Simulation summary

| crystal | space group | case | theory | remark | result |
|---|---|---|---|---|---|
| Sr3Ca5Ni2S12 | R32 | - | PET-OMAD-S (machine-learned potential) | - | volume per atom 21.0 Å³/atom |
| C₂₄H₁₂ | P2₁/c, no. 14 | at 1 GPa | rVV10 | - | lowest q = 0 optical phonon frequency ν_opt (minus sign if imaginary) 46.08 cm-1 |
| Pb2CSn | Ama2 | +0.5% biaxial strain in the (001) plane | r²SCAN | - | volume per atom 26.4 Å³/atom |
| C₅H₈NO₃PS | P2₁/c, no. 14 | at 4.5 GPa | rVV10 | without LO-TO splitting | highest optical phonon frequency at Γ 3174 cm-1 |